Simulation summary

r2SCAN+rVV10 gives NiHfSe₄ (space group P3̄m1, trigonal) (remark: the magnetic order is undecided) a magnetic moment of 0.0 μB/atom.